## Ta3V3N10 [Amm2]
LAK results
computed smallest direct gap: 0.780 eV

## BaO6PbTi2 [Amm2], uniaxial strain ε = +2.4% along [010]
HSE03 results
computed smallest direct gap: 3.733 eV

## C7H6ClNO4S [P-1], -0.5% uniaxial strain along [001]
HSE06+D3(BJ) results
remark: doubtful: the cell may not be fully relaxed
computed smallest direct gap: 3.671 eV

## K3O4Sb [P-43n], ε_biax = -3% in the (001) plane
TPSSh results
computed smallest direct gap: 4.157 eV

## NaTaF6 (sodium hexafluorotantalate) [Fm-3m], biaxially strained by +3% in the (111) plane, cell otherwise fixed
DD-r²SCANH results
computed smallest direct gap: 13.24 eV

## InMg3N3 [P6_3/mmc]
hybrid DFT (HSE06) results
computed smallest direct gap: 1.019 eV
hole mass (harmonic mean over directions): 0.874 m_e

## double perovskite Ba2O6SbY
hybrid DFT (HSE06) results
computed smallest direct gap: 5.755 eV

## CdLi4N2 [C2/m], ε_biax = +1.2% in the (0001) plane
PBE0-1/3 results
computed smallest direct gap: 3.760 eV
median energy of the optical transitions: 6.540 eV